r2SCAN on HSE06 geometries gives a Cu-for-Hf substitution in monoclinic HfO2 (P2_1/c, no. 14) (charge -1, spin 1, about C1 symmetry, nucleus: Hf with 7 O at 2.04 to 2.24 Å, 3.08 Å from the atom with the most spin) (remark: hardly checked against measurements for such a metal; the ground state is unsure; the isotropic part lacks core polarization) a ¹⁷⁷Hf Fermi contact hyperfine interaction of -5.60 MHz and an axial part (A∥ − A_iso)/2 of the ¹⁷⁷Hf hyperfine tensor of 0.27 MHz.